Calculated properties

## Pt7In3 (P-1), Au substituting for Pt (site 1 of 4), 1 in 21
hybrid DFT (HSE06) results
density of states within about 0.4 eV of the Fermi energy: 0.353 states/eV per atom